amorphous oxide of In and Ga in the atomic ratio 1:1, In atom (bonded to 5 O and 1 H; to 5 O without the defect; 1.92 Å from the defect) at interstitial H (charge -1; as H on metal; nearest metals Ga at 1.6 Å, In at 1.9 Å, Ga at 2.7 Å, In at 2.9 Å and Ga at 3.0 Å) | r2SCAN meta-GGA (remark: such values missed their lab check, which had only other elements; a learned potential made the glass; usually not the lowest form at this charge) | ¹¹⁵In quadrupolar coupling constant C_Q: -272 MHz | η (EFG): 0.86
a-InGaZnO4 (cooling rate 3 K/ps), In atom (bonded to 6 O at 2.10 to 2.29 Å), defect-free, quenched sample 8 | r2SCAN with semicore states (remark: such values missed their lab check, which had only other elements; a learned potential made the glass) | ¹¹⁵In quadrupolar coupling constant C_Q: -281 MHz